Computed values

At the mBJ level, Mg4ZnCdO6 (Pm) shows a hole mass (harmonic mean over directions) of 1.764 m_e.
At the DFT-r2SCAN level, Ca2H3AsO6 (P-62m) shows a volume of 10.9 Å³/atom.
According to r²SCAN+D3(BJ), MgSnO2 (Imma) (-1.2% uniaxial strain parallel to [010]) has a longest distance from Mg to its first shell of neighbours of 1.981 Å and a mean transverse strain of 0.486 %.
According to GFN1-xTB (tight binding), C2Si (P3m1) has a shear modulus (Hill average) of 155.7 GPa, a Young's modulus (Hill average) of 388.0 GPa, an elastic constant C11 of 426.5 GPa, an elastic constant C12 of 137.7 GPa, an elastic constant C13 of 143.2 GPa and an elastic constant C33 of 621.2 GPa.
According to DFT-PBE, InGaAlP3 (Imm2) (+2% (001) biaxial strain) (remark: doubtful) has a static dielectric constant of 13.1.
According to SevenNet-l3i5 (machine-learned potential), Pb4Si3C (P3m1) has an elastic constant C44 of 7.48 GPa, a Poisson's ratio (Hill average) of 0.383, a longitudinal speed of sound in a polycrystal of 3.057 km/s, a transverse speed of sound in a polycrystal of 1.330 km/s and an elastic Debye temperature of 146.1 K.
At the r²SCAN+rVV10 level, AuCrSe2 (P-3m1) shows a density of states within about 0.2 eV of the Fermi level of 0.220 states/eV per atom, a mean Fermi velocity of 4.123 10⁵ m/s, a spin polarisation near the Fermi level of 39.68 % and a largest spin moment on one atom of 3.369 μB.
At the BLYP level, HfWO4 (Cmmm) (-1% (001) biaxial strain) shows a volume of 12.4 Å³/atom.
According to MACE-MPA-0 (machine-learned potential), Co3Cu2 (P-3m1) (+1.2% uniaxial strain parallel to [0001]) has an energy relative to the unstrained cell of 1.316 meV/atom and a uniaxial stress, positive in tension of 3.088 GPa.
According to DFT (LDA), Fe3Pb2 (R-3m) has a volume of 16.1 Å³/atom.
At the DFT-PBE level, CuBaF3 (Pm-3m) (remark: without LO-TO splitting) shows a highest zone-center phonon frequency of 344 cm-1.
According to SevenNet-l3i5 (machine-learned potential), GaAl3O6 (R3) (+1.2% (0001) biaxial strain) has a volume of 9.2 Å³/atom.